formula	space group	functional	result
Co2Ni8Ge	C2/m	r2SCAN	shortest Co–Ni distance 2.43 Å; Ni–Ni nearest-neighbor distance 2.44 Å; shortest Ni–Ge distance 2.47 Å
LaInSe₂	R3̄m	r2SCAN+rVV10	shortest La–Se distance 3.01 Å; shortest In–Se distance 3.30 Å
Y₆O₅F₈	P2₁/c	r2SCAN	shortest Y–O distance 2.15 Å; shortest Y–F distance 2.23 Å
Cs₃HoSb₂	Ibam	r2SCAN+rVV10	shortest Ho–Sb distance 3.02 Å; shortest Cs–Sb distance 3.80 Å
AgIn₂	Cmmm	r2SCAN	shortest Ag–In distance 3.00 Å
Ti₂Pt₃Cu₄	C2/m	r2SCAN	shortest Ti–Pt distance 2.55 Å; Cu–Cu nearest-neighbor distance 2.59 Å
NiIr2Cu	C2/m	r2SCAN	shortest Ir–Cu distance 2.58 Å; shortest Ni–Ir distance 2.58 Å
RbLiTlI₃	P2₁/m	r2SCAN+rVV10	shortest Li–I distance 2.70 Å; shortest Tl–I distance 3.44 Å; shortest Rb–I distance 3.60 Å
Ag₂S₂O₇	P1̄	r2SCAN	shortest S–O distance 1.45 Å; shortest Ag–O distance 2.42 Å
Sc₂W₂C₃	C2/m	r2SCAN	shortest W–C distance 2.02 Å; shortest Sc–C distance 2.21 Å
LaRuSb₃	Pbcm	r2SCAN+rVV10	shortest Ru–Sb distance 2.69 Å; Sb–Sb nearest-neighbor distance 3.04 Å; shortest La–Sb distance 3.28 Å
FeCo6Ge	P-6m2	r2SCAN	Co–Co nearest-neighbor distance 2.49 Å; shortest Co–Ge distance 2.50 Å; shortest Fe–Co distance 2.50 Å